DFT results

| Crystal | Symmetry | System | Method | Remark | Hole mass (harmonic mean over directions) [m_e] |
|---|---|---|---|---|---|
| trigonal germanium(IV) sulfide | P3221, no. 154 | - | PBE+D3(BJ) | - | 0.954 |
| tetragonal MgHgZn2Te4 | P-4m2, no. 115 | -1.5% uniaxial strain along [100] | DFT (PBEsol) | - | 0.156 |
| 2H-copper(I) gallium oxide | P63/mmc, no. 194 | -1.5% biaxial strain in the (0001) plane | DFT (PBEsol) | doubtful | 3.200 |
| orthorhombic RbVCrO6 | Imma, no. 74 | - | r2SCAN+rVV10 | doubtful | 0.914 |
| rhombohedral SnGe4S2Se3 | R3m, no. 160 | - | DFT (PBE) | doubtful | 0.237 |
| trigonal Cs5RbF6 | P-3m1, no. 164 | - | PBE+D3(BJ) | - | 3.241 |
| monoclinic La4Y2O9 | C2/m, no. 12 | -1.5% biaxial strain in the (001) plane | DFT (PBE) | - | 1.671 |
| GeSi9 | I-4 | - | DFT-LDA | - | 0.215 |